DD-PBE0 on HSE06 geometries run on diamond cubic Si in Fd-3m, Se on Si's site next to interstitial Cl, charge 0, spin 1/2, about Cs symmetry, nucleus: Si with 4 Si at 2.36 to 2.37 Å, 5.84 Å from the atom with the most spin, mean of 2 alike (remark: probably depends on the cell's size; sensitive to the k-mesh) finished: Voronoi atomic spin population ρ = 0.005 electrons
r2SCAN on HSE06 geometries run on monoclinic zirconia, niobium atom occupying a zirconium lattice site paired with a germanium atom occupying a zirconium lattice site, charge 0, spin 1/2, about C1 symmetry, nucleus: Nb with 7 O at 1.94 to 2.30 Å, part of the defect, 3.88 Å from the atom with the most spin (remark: this charge is never the stable one) finished: Voronoi atomic spin population ρ = 0.018 electrons
HSE run on polar orthorhombic hafnium oxide in No. 29, tantalum atom occupying a hafnium lattice site paired with a scandium atom occupying a hafnium lattice site, charge -1, spin 1/2, about C1 symmetry, nucleus: Hf with 7 O at 2.04 to 2.23 Å, 3.45 Å from the atom with the most spin (remark: the electron may be partly the host's own) finished: Voronoi atomic spin population ρ = 0.005 electrons, atomic d spin population ρ_d (PAW sphere) = 0.005 electrons
HSE run on sapphire (alumina), silicon atom occupying an aluminum lattice site paired with a silicon atom occupying an aluminum lattice site, charge +1, spin 1/2, about C1 symmetry, nucleus: Si with 3 O at 1.70 to 1.73 Å, part of the defect and with the most spin (remark: this charge is never the stable one) finished: Voronoi atomic spin population ρ = 0.515 electrons, net s-electron spin within the atom's projector augmented-wave sphere = 0.244 electrons, p-orbital spin population in the atom's PAW sphere = 0.142 electrons, atomic d spin population ρ_d (PAW sphere) = 0.008 electrons